Calculated properties

When diffusion of the pair of substitutional S and a vacancy on Si sites along the (111) twin boundary in MnP-type NiSi is calculated with PBEsol (remark: not checked against measurements), the segregation energy relative to the same defect in bulk NiSi (negative = favourable) is -1.15 eV.